crystal	space group	theory	remark	formation enthalpy [eV/atom]
Pb2Ni9Ge	P-3m1	HSE	doubtful: it includes the strain energy of another functional's geometry	0.03
Al4NiLaGe2	R-3m	GGA-PBEsol	-	-0.52
Na2KAsO4	I-42m	DFT-LDA	-	-1.94
YRuSb2	P4/nmm	HSE	doubtful: it includes the strain energy of another functional's geometry	-0.81
Ge2Mg2SeS2Te	Cm	DFT-LDA	doubtful: it includes the strain energy of another functional's geometry	-0.72
ordered Rb0.5K3.5HClBr2	Cm	r²SCAN	-	-1.64
NiLaAs2	P4/nmm	PET-OMat-S (machine-learned potential)	-	-0.90
ordered Nb0.75Ta0.25CoSi	Pmm2	GGA-PBEsol	-	-0.36
GaPd2Sc2	Immm	PET-MAD-S 1.6 (machine-learned potential)	-	-0.87
Sr2SbBr	R-3m	GGA-PBEsol	-	-1.51
Cu2Pd5NiMg8	P2/m	HSE	doubtful: it includes the strain energy of another functional's geometry	-0.58
Ni3Co2	R-3m	GGA-PBEsol	-	0.00
Ca4SeTe3	Cmmm	r²SCAN+rVV10	-	-2.01
LiRbSe	P4/nmm	DFT-LDA	doubtful: it includes the strain energy of another functional's geometry	-1.25
CuCsF3	I4/mcm	r²SCAN	-	-2.29
Cu4Ni2Pt	R3m	PET-OMat-S (machine-learned potential)	-	0.00
ordered Si1.5Ge0.5C3	Cm	optB86b-vdW	doubtful: it includes the strain energy of another functional's geometry	0.28
Cd2GeAs4	Pnma	r²SCAN+SOC	-	-0.15
Mo3N2	R-3m	r²SCAN	-	-0.42
Zr3As2	Pnma	SevenNet-l3i5 (machine-learned potential)	-	-1.06
Pt4Ru5	I4/mmm	r²SCAN	-	-0.02
Cu2YAs2	P-3m1	PET-OMat-S (machine-learned potential)	-	-0.60
Al3Sc2YN6	P2/m	r²SCAN	doubtful: it includes the strain energy of another functional's geometry	-1.53
TiRu4Si2Ge	Pmmm	GGA-PBEsol	-	-0.66